First-principles data

We ran GGA-PBE on ZrTiN$_{2}$ (P$\bar{6}$m2) (+1.5% isotropic strain within the (0001) plane) and found that its density of states within about 0.2 eV of the Fermi level is 0.260 states/eV per atom.
When a nanosheet of TaWSe$_{4}$ is calculated with GGA-PBEsol, the density of states within about 0.2 eV of the Fermi level is 0.537 states/eV per atom.
We ran DFT-LDA on ZrZn3 (Fm-3m) and found that its density of states within about 0.2 eV of the Fermi level is 0.334 states/eV per atom and its mean Fermi velocity is 5.059 10⁵ m/s.
When MnFe$_{3}$Ni$_{4}$ (I4/mmm) (under uniaxial strain of +1.5% in the [001] direction, other dimensions fixed) is calculated with GGA-PBE, the density of states within about 0.2 eV of the Fermi level is 0.921 states/eV per atom, the spin polarisation near the Fermi level is -32.46 %, the largest spin moment on one atom is 3.043 μB, the energy relative to the unstrained cell is 2.035 meV/atom and the uniaxial stress, positive in tension is 3.925 GPa.
When HfCoSi (F-43m) (on the lattice of VCoSi) is calculated with WC, the density of states within about 0.2 eV of the Fermi level is 1.662 states/eV per atom, the mean Fermi velocity is 1.731 10⁵ m/s and the largest spin moment on one atom is 0.001 μB.
When FeMn$_{3}$Zn$_{4}$ (P4/mmm) (+1% isotropic strain within the (001) plane) is calculated with GGA-PBE, the density of states within about 0.2 eV of the Fermi level is 0.618 states/eV per atom, the spin polarisation near the Fermi level is -38.32 % and the largest spin moment on one atom is 2.856 μB.
We ran GGA-PBEsol on Al3AgSn (Cm) (at 10 GPa) and found that its density of states within about 0.2 eV of the Fermi level is 0.363 states/eV per atom.
We ran revPBE on La$_{2}$AuAgSb$_{4}$ (P$\bar{4}$m2) and found that its density of states within about 0.2 eV of the Fermi level is 0.314 states/eV per atom.
We ran GGA-PBE on In2AlN2As (P3m1) and found that its density of states within about 0.2 eV of the Fermi level is 0.213 states/eV per atom.
We ran TPSS on Ir$_{7}$Ni (C2/m) and found that its density of states within about 0.2 eV of the Fermi level is 1.109 states/eV per atom.
When TaCuS$_{2}$ (P6$_{3}$mc) is calculated with r²SCAN, the density of states within about 0.2 eV of the Fermi level is 0.026 states/eV per atom.
When ZrAl3 (I4/mmm) (on the lattice of TiAl3) is calculated with GGA-PBEsol, the density of states within about 0.2 eV of the Fermi level is 0.338 states/eV per atom and the mean Fermi velocity is 5.793 10⁵ m/s.
When HfNb4C5 (R-3m) is calculated with GGA-PBE (remark: doubtful), the density of states within about 0.2 eV of the Fermi level is 0.276 states/eV per atom.
We ran r²SCAN+rVV10 on GaSbTe3 (R3m) and found that its density of states within about 0.2 eV of the Fermi level is 0.277 states/eV per atom.
We ran r²SCAN on TlBiCr$_{2}$O$_{6}$ (Pmm2) (keeping the TlBiMo$_{2}$O$_{6}$ lattice) and found that its density of states within about 0.2 eV of the Fermi level is 0.401 states/eV per atom, its spin polarisation near the Fermi level is 84.54 % and its largest spin moment on one atom is 2.413 μB.
We ran r²SCAN on PbSnTe$_{2}$ (Pmma) (+1% isotropic strain within the (001) plane) (remark: doubtful) and found that its density of states within about 0.2 eV of the Fermi level is 0.062 states/eV per atom.
We ran DFT-LDA on a nanosheet of MnP$_{2}$GeTe$_{6}$ and found that its density of states within about 0.2 eV of the Fermi level is 0.680 states/eV per atom and its largest spin moment on one atom is 0.000 μB.
When face-centered cubic Pt is calculated with r²SCAN, the density of states within about 0.2 eV of the Fermi level is 1.801 states/eV per atom and the mean Fermi velocity is 4.272 10⁵ m/s.
We ran revTPSS on Ti$_{3}$Co$_{3}$GeSi$_{2}$ (P$\bar{6}$2m) (+1.6% isotropic strain within the (0001) plane) and found that its density of states within about 0.2 eV of the Fermi level is 0.847 states/eV per atom.
We ran GGA-PBE on B31 NiSi (+1% isotropic strain within the (001) plane) and found that its density of states within about 0.2 eV of the Fermi level is 0.258 states/eV per atom, its energy relative to the unstrained cell is 2.326 meV/atom and its mean in-plane stress, positive in tension is 2.962 GPa.
We ran GGA-PBE on WTa$_{2}$ (I4/mmm) and found that its density of states within about 0.2 eV of the Fermi level is 0.939 states/eV per atom and its mean Fermi velocity is 5.270 10⁵ m/s.
When Nb3W3C4 (P4mm) (at 2.5 GPa) is calculated with r²SCAN, the density of states within about 0.2 eV of the Fermi level is 0.379 states/eV per atom.
We ran vdW-DF2 on SnPbGe2 (R3m) and found that its density of states within about 0.2 eV of the Fermi level is 0.206 states/eV per atom and its mean Fermi velocity is 6.385 10⁵ m/s.
When CoPtNi$_{3}$Al$_{3}$ (Pm) ([001], [010] shear strain component = +2.25%) is calculated with GGA-PBEsol, the density of states within about 0.2 eV of the Fermi level is 0.588 states/eV per atom, the energy relative to the unstrained cell is 1.889 meV/atom and the shear stress is 2.261 GPa.